[r2SCAN+rVV10] NH2/NH-terminated amorphous Si3N4 (4.3 NH2/nm², 4.3 NH/nm²), HfCl4 adsorbed on a full inhibitor layer of pivalic acid (bound by tBuCOOH + NH2* → C5H9O2* + NH3; 3.4 per nm²), in-plane cell area 1.16 nm² (remark: not checked against measurements; one patch of a glass that a learned potential made; the slab has a lower form): adsorption energy of the intact molecule, negative when bound = -0.38 eV
[r2SCAN+rVV10] bare Ru(0001), tetrakis(dimethylamido)hafnium adsorbed on a full inhibitor layer of C6H6 (bound by C6H6 → C6H6*; 2.5 per nm²), less one molecule per cell,, 1.57 nm² cell (remark: not checked against measurements; the inhibitors move aside, over an unknown barrier): adsorption energy of the intact molecule, negative when bound = -1.09 eV
[optB88-vdW//r2SCAN+rVV10] clean TiN(100) surface, tricarbonyl(cycloheptatriene)molybdenum adsorbed on a full inhibitor layer of butanal (bound by butanal → C4H7O* + ½ H2; 5.6 per nm²), less one molecule per cell,, in-plane cell area 1.78 nm² (remark: not checked against measurements): adsorption energy of the intact molecule, negative when bound = -0.82 eV
[ωB97M-V//r2SCAN+rVV10] amorphous HfO2 with 6.7×10¹⁴ OH/cm², HfI4 adsorbed on a full inhibitor layer of butylphosphonic acid (bound by BuPO3H2 + OH* → PC4H10O3* + H2O; 3.3 per nm²), in-plane cell area 1.19 nm² (remark: not checked against measurements; one patch of a glass that a learned potential made): adsorption energy of the intact molecule, negative when bound = -0.74 eV
[rev-vdW-DF2//r2SCAN+rVV10] amorphous SiO2 with 4.1×10¹⁴ OH/cm², bis(cyclopentadienyl)cobalt adsorbed on a full inhibitor layer of acetic acid (bound by AcOH + OH* → C2H3O2* + H2O; 3.4 per nm²), less one molecule per cell,, in-plane cell area 1.45 nm² (remark: not checked against measurements; one patch of a glass that a learned potential made; the slab has a lower form): adsorption energy of the intact molecule, negative when bound = -0.57 eV
[rev-vdW-DF2//r2SCAN+rVV10] bare W(110) slab, tetrakis(dimethylamido)hafnium adsorbed on a full inhibitor layer of thiophene (bound by thiophene → C4H4S*; 2.7 per nm²), less one molecule per cell,, in-plane cell area 1.48 nm² (remark: not checked against measurements): adsorption energy of the intact molecule, negative when bound = -0.94 eV
[optB88-vdW//r2SCAN+rVV10] bare Mo(110), bis(acetylacetonato)dioxomolybdenum adsorbed on a full inhibitor layer of acetylacetone (enol) (bound by Hacac → C5H7O2* + ½ H2; 3.3 per nm²), less one molecule per cell,, 1.54 nm² cell (remark: not checked against measurements; the inhibitors move aside, over an unknown barrier): adsorption energy of the intact molecule, negative when bound = -2.44 eV
[optB88-vdW//r2SCAN+rVV10] amorphous Ta2O5 with 4.7 OH per nm², butanethiol adsorbed, 1.27 nm² cell (remark: not checked against measurements; one patch of a glass that a learned potential made; the slab has a lower form): adsorption energy of the intact molecule, negative when bound = -1.41 eV
[optB88-vdW//r2SCAN+rVV10] amorphous Al2O3 with 7.2×10¹⁴ OH/cm², MoCl5 adsorbed on a full inhibitor layer of acetylacetone (enol) (bound by Hacac + OH* → C5H7O2* + H2O; 3.6 per nm²), less one molecule per cell,, in-plane cell area 1.11 nm² (remark: not checked against measurements; a better pose may have been missed; one patch of a glass that a learned potential made; the adsorbed precursor has a lower state, perhaps behind a barrier; the slab has a lower form): adsorption energy of the intact molecule, negative when bound = -0.92 eV
[HSE06-D3(BJ)//r2SCAN+rVV10] OH-terminated a-WO3 (4.1 OH/nm²) as a model for tungsten native oxide, HfCl4 adsorbed on a full inhibitor layer of acetic acid (bound by AcOH + OH* → C2H3O2* + H2O; 3.4 per nm²), in-plane cell area 1.46 nm² (remark: not checked against measurements; one patch of a glass that a learned potential made): adsorption energy of the intact molecule, negative when bound = -1.46 eV
[r2SCAN+rVV10] Cu2O(100) with 5.6 bridging OH per nm² (a model of copper's native oxide), bis(ethylcyclopentadienyl)ruthenium adsorbed on a full inhibitor layer of acetylacetone (enol) (bound by Hacac + OH* → C5H7O2* + H2O; 2.8 per nm²), 1.43 nm² cell (remark: not checked against measurements): adsorption energy of the intact molecule, negative when bound = -0.64 eV
[optB88-vdW//r2SCAN+rVV10] bare Pt(111) slab, MoO2Cl2 adsorbed on a full inhibitor layer of aniline (bound by aniline → aniline*; 1.8 per nm²), in-plane cell area 1.67 nm² (remark: not checked against measurements): adsorption energy of the intact molecule, negative when bound = -1.27 eV